First-principles data

Task: estimate the HISS result for the point defect As_Al in Al1 N1 (spin state with total moment 1 μB for defect charge +1 and 0 μB for defect charge 0) (remark: one charge is never the lowest (negative U); one vibration describes it poorly; such values missed their lab check).
Answer: Huang–Rhys factor in charge state +1, starting from the geometry of charge state 0 28, effective phonon frequency ħΩ for charge state +1 in the +1/0 configuration coordinate diagram 51 meV, Huang–Rhys factor in charge state 0, starting from the geometry of charge state +1 29, effective phonon frequency ħΩ for charge state 0 in the +1/0 configuration coordinate diagram 52 meV, emission FWHM at 0 K for electron capture in charge state +1 0.38 eV and emission FWHM at 0 K for hole capture in charge state 0 0.53 eV